Calculated properties

[LDA] trigonal CdHfN₂ (space group P3m1) (remark: without LO-TO splitting): highest phonon wavenumber at q = 0 (without LO–TO splitting) = 673 cm-1
[PBEsol] Ag3TeO3F3 (space group R3) (remark: without LO-TO splitting): highest phonon wavenumber at q = 0 (without LO–TO splitting) = 627 cm-1
[SevenNet-0 (machine-learned potential)] TaRu2Ni3Al4 (space group P4mm) (remark: without LO-TO splitting): highest phonon wavenumber at q = 0 (without LO–TO splitting) = 355 cm-1
[PBEsol] VSiC2 (space group R3m) (remark: without LO-TO splitting): highest phonon wavenumber at q = 0 (without LO–TO splitting) = 770 cm-1